When gallium impurity atoms dissolved in tantalum(III) nitride (P-6m2) (Δμi ≤ 0 and vacancy E_f ≥ 0 as the only bounds on the rich limits, no limits from other compounds) is calculated with RPBE on r2SCAN geometries (remark: the same calculation in r2SCAN missed its lab check; may not be converged with the cell's size; this route is in doubt), the equilibrium activation energy of diffusion by N vacancies, from its most stable site (Ta-rich) is 7.22 eV and the equilibrium activation energy of diffusion by N vacancies, from its most stable site (N-rich) is 12.89 eV.